Calculated properties

r2SCAN meta-GGA gives CuGaHf(10-12) [P6₃/mmc] a surface energy γ of 1.68 J/m^2.